| formula | theory | remark | result |
|---|---|---|---|
| KNbO3/SrZrO3 heterojunction, (001) orientation, at the in-plane lattice constant of KTaO3 | a dielectric-dependent hybrid + spin-orbit coupling | this method failed a lab check: barrier for electrons | conduction band offset (SrZrO3 relative to KNbO3) 2.581 eV |
| AlAs0.125Sb0.875/Al0.125Ga0.875Sb on GaSb(001) | HSE06 + spin-orbit coupling | - | conduction band offset (Al0.125Ga0.875Sb relative to AlAs0.125Sb0.875) -0.338 eV; valence band offset (AlAs0.125Sb0.875 relative to Al0.125Ga0.875Sb) -0.454 eV; calculated E_g(AlAs0.125Sb0.875) 1.508 eV; calculated E_g(Al0.125Ga0.875Sb) 0.716 eV |
| GaAs1−xSbx (x = 0.5625)/InxGa1−xAs (x = 0.875) heterojunction, (001) orientation, at the in-plane lattice constant of InP | HSE06 + spin-orbit coupling | - | conduction band offset (In0.875Ga0.125As relative to GaAs0.4375Sb0.5625) -0.652 eV; valence band offset (GaAs0.4375Sb0.5625 relative to In0.875Ga0.125As) 0.329 eV; calculated E_g(GaAs0.4375Sb0.5625) 0.693 eV; calculated E_g(In0.875Ga0.125As) 0.369 eV |
| Hg0.5Zn0.375Mg0.125S/MgS on GaAs(001) | HSE06 + spin-orbit coupling | - | conduction band offset (MgS relative to Hg0.5Zn0.375Mg0.125S) 1.723 eV; valence band offset (Hg0.5Zn0.375Mg0.125S relative to MgS) 1.119 eV; calculated E_g(Hg0.5Zn0.375Mg0.125S) 1.692 eV; calculated E_g(MgS) 4.534 eV |
| Ca0.5Pb0.5Zr0.25Hf0.75O3/La0.5Bi0.5Sc0.5Lu0.5O3 heterojunction, (001) orientation, at the in-plane lattice constant of La0.5Bi0.5Sc0.5Lu0.5O3 | a dielectric-dependent hybrid + spin-orbit coupling | this method failed a lab check: barrier for electrons | conduction band offset (La0.5Bi0.5Sc0.5Lu0.5O3 relative to Ca0.5Pb0.5Zr0.25Hf0.75O3) -0.633 eV |
| InSb/InxAl1−xSb (x = 0.75) heterojunction, (001) orientation, at the in-plane lattice constant of InAs0.3125Sb0.6875 | HSE06 + spin-orbit coupling | - | conduction band offset (In0.75Al0.25Sb relative to InSb) 0.279 eV; valence band offset (InSb relative to In0.75Al0.25Sb) 0.163 eV; calculated E_g(InSb) 0.111 eV; calculated E_g(In0.75Al0.25Sb) 0.552 eV |
| InP/InAs1−xPx (x = 0.3125) heterojunction, (001) orientation, at the in-plane lattice constant of InAs0.6875P0.3125 | HSE06 + spin-orbit coupling | - | conduction band offset (InAs0.6875P0.3125 relative to InP) -0.323 eV; valence band offset (InP relative to InAs0.6875P0.3125) -0.199 eV; calculated E_g(InP) 1.127 eV; calculated E_g(InAs0.6875P0.3125) 0.605 eV |
| KTa0.5Nb0.5O3/LaGa0.75Y0.25O3 on SrTiO3(001) | a dielectric-dependent hybrid + spin-orbit coupling | this method failed a lab check: barrier for electrons | conduction band offset (LaGa0.75Y0.25O3 relative to KTa0.5Nb0.5O3) 3.108 eV |
| β-Al0.75Ga1.25O3/β-Al1.25Ga0.75O3 on β-AlGaO3(001) | a dielectric-dependent hybrid + spin-orbit coupling | - | conduction band offset (β-Al1.25Ga0.75O3 relative to β-Al0.75Ga1.25O3) 0.499 eV; calculated E_g(β-Al0.75Ga1.25O3) 5.994 eV; calculated E_g(β-Al1.25Ga0.75O3) 6.644 eV |
| SrTiO3/K0.5Ag0.5Nb0.5Sb0.5O3 heterojunction, (001) orientation, at the in-plane lattice constant of SrTiO3 | a dielectric-dependent hybrid + spin-orbit coupling | this method failed a lab check: barrier for electrons | conduction band offset (K0.5Ag0.5Nb0.5Sb0.5O3 relative to SrTiO3) 0.415 eV |
| β-AlGaO3/β-Al1.25In0.25Ga0.5O3 heterojunction, (010) orientation, at the in-plane lattice constant of β-Al1.25In0.25Ga0.5O3 | a dielectric-dependent hybrid + spin-orbit coupling | - | conduction band offset (β-Al1.25In0.25Ga0.5O3 relative to β-AlGaO3) -0.370 eV; calculated E_g(β-AlGaO3) 6.285 eV; calculated E_g(β-Al1.25In0.25Ga0.5O3) 6.031 eV |
| BiGaxSc1−xO3 (x = 0.75)/SrTiO3 heterojunction, (001) orientation, at the in-plane lattice constant of BiGa0.75Sc0.25O3 | a dielectric-dependent hybrid + spin-orbit coupling | this method failed a lab check: barrier for electrons | conduction band offset (SrTiO3 relative to BiGa0.75Sc0.25O3) -0.505 eV |